DFT (r2SCAN) run on Ba2ZrTiO6 [P4/mmm], +1% biaxial strain in the (110) plane finished: electron effective mass = 0.70 m_e
DFT (PBEsol) run on LiGe₂N₃ [Cmc2₁, orthorhombic], at the lattice parameters of LiSi₂N₃ finished: electron effective mass = 0.34 m_e
DFT (r2SCAN) run on pre-perovskite PbTiO3 [I4/m], -2.25% biaxial strain in the (110) plane finished: electron effective mass = 1.18 m_e
DFT (r2SCAN) run on LaNbO4 [P-4m2], on the lattice of YNbO4 finished: electron effective mass = 0.80 m_e
DFT (LDA) run on Tl2MgZnH6 [Fm-3m] finished: electron effective mass = 0.24 m_e
vdW-DF-cx run on Zr₃SrBa₂O₉ [P4mm, tetragonal], at the lattice parameters of Ba₂SrTi₃O₉ finished: electron effective mass = 0.54 m_e
DFT (r2SCAN) run on SnBaO₂ [Pma2, orthorhombic] finished: electron effective mass = 0.44 m_e
LAK run on Pb₅SeTe₄ [R-3m, rhombohedral] (remark: doubtful) finished: electron effective mass = 0.18 m_e
vdW-DF-cx run on NbBiO₄ [Cmmm, orthorhombic] finished: electron effective mass = 0.54 m_e
WC run on NbLuO₄ [P-4m2, tetragonal] (remark: doubtful) finished: electron effective mass = 0.59 m_e
DFT (r2SCAN) run on GaAl₂In₂Y₃N₈ [Cm, monoclinic], under uniaxial strain of +2.4% in the [100] direction finished: electron effective mass = 0.68 m_e
DFT (PBEsol) run on Al₄ZnMgO₈ [F-43m, cubic] finished: electron effective mass = 0.36 m_e